{"compound": "CuInS4Sn", "space_group": "#74", "method": "DFT-r2SCAN", "lattice constant a [Å]": 7.428, "lattice constant b [Å]": 7.465, "lattice constant c [Å]": 10.51}
{"compound": "Ga2Mg4Sr", "space_group": "#65", "method": "DFT-r2SCAN", "lattice constant a [Å]": 4.558, "lattice constant b [Å]": 16.00, "lattice constant c [Å]": 4.556, "density [g/cm³]": 3.242, "mean distance to the nearest neighbour [Å]": 2.809, "shortest distance between two atoms [Å]": 2.516}
{"compound": "LaP2", "space_group": "#9", "system": "Sm replacing La (Sm(La)) (site 2 of 4), site fraction 1/8", "method": "DFT-PBEsol", "lattice constant a [Å]": 12.35, "lattice constant b [Å]": 13.77, "lattice constant c [Å]": 8.709, "mean distance from the doped site to its 9 nearest neighbours [Å]": 2.980, "change in volume per atom [%]": -0.832}
{"compound": "Ba2Sr3Ga5Sn", "space_group": "P-6m2", "system": "Sb substituting for Sn, 1 in 4", "method": "DFT-r2SCAN", "lattice constant a [Å]": 5.858, "lattice constant c [Å]": 10.69, "mean distance from the doped site to its 5 nearest neighbours [Å]": 3.454, "change in volume per atom [%]": -0.127}
{"compound": "Ga3Al2Sb5", "space_group": "C2", "system": "Ge substituting for Al, 1 in 8", "method": "DFT-r2SCAN", "lattice constant a [Å]": 13.78, "lattice constant b [Å]": 6.171, "lattice constant c [Å]": 9.745, "mean distance from the doped site to its 4 nearest neighbours [Å]": 2.714, "change in volume per atom [%]": 0.728}
{"compound": "perovskite O3RbU", "system": "Na replacing Rb (Na(Rb)), site fraction 1/8", "method": "DFT-PBEsol", "lattice constant a [Å]": 4.304, "mean distance from the doped site to its 12 nearest neighbours [Å]": 3.013, "change in volume per atom [%]": -0.488}
{"compound": "CoTi", "space_group": "#221", "system": "Li replacing Co (Li(Co)), site fraction 1/16", "method": "DFT-PBEsol", "lattice constant a [Å]": 2.944, "mean distance from the doped site to its 8 nearest neighbours [Å]": 2.575, "change in volume per atom [%]": 0.353}
{"compound": "TaNb2WCo8", "space_group": "P3m1", "system": "Hf substituting for Nb (next to 12 Co, 1 Nb and 3 W), 1 in 6", "method": "DFT-r2SCAN", "lattice constant a [Å]": 4.703, "lattice constant c [Å]": 7.687, "mean distance from the doped site to its 16 nearest neighbours [Å]": 2.805, "change in volume per atom [%]": 0.527}